Simulation summary

Crystal  System  Method  Remark  Log10 of the uptake rate on Ru(0001) over that on Si3N4 (150 °C)  Log10 of the uptake rate on Ru(0001) over that on Si3N4 (250 °C)  Log10 of the uptake rate on Ru(0001) over that on Si3N4 (350 °C)
bare Ru(0001) versus amorphous Si3N4 with 4.3 NH2 and 4.3 NH per nm²  initial uptake of bis(ethylcyclopentadienyl)ruthenium after the inhibitor thiophene (100 Pa; a layer with a one-molecule gap in each cell wherever it stays), precursor at 10 Pa  transition-state theory on rev-vdW-DF2//r²SCAN+rVV10 (no better than guessing on published processes)  this method missed its lab check on sticking probabilities; first steps on ideal surfaces, not a film's selectivity; one patch of a glass that a learned potential made; the slab has a lower form; this approach missed its lab check on selectivity; uptake on Ru(0001) may be too high; uptake on Si3N4 is rough  23.6  19.1  16.0